DFT results

Sr3Si2B6O16 (P-1) was studied in r2SCAN, where its energy separation between the two highest valence bands equals 0.01 eV.

Within r²SCAN+rVV10, Nb3TeI7 (No. 186) is found to have an energy separation between the two highest valence bands of 0.00 eV.

AlVO4-type AlPO4 (P-1) was studied in r2SCAN, where its energy separation between the two highest valence bands equals 0.00 eV.

Pr2(HPO3)3·H2O (No. 14) was studied in r2SCAN, where its energy separation between the two highest valence bands equals 0.00 eV.

Within r2SCAN, GaSbF6 (No. 12) is found to have an energy separation between the two highest valence bands of 2.66 eV.

C7H8AgN3O4 (No. 2) was studied in r²SCAN+rVV10, where its energy separation between the two highest valence bands equals 0.11 eV.

Cd4Te3Se (R3m) was studied in r²SCAN+rVV10, where its energy separation between the two highest valence bands equals 0.00 eV.

Within r2SCAN, RbIn3Cr2O8(OH)6 (No. 166) is found to have an energy separation between the two highest valence bands of 0.13 eV.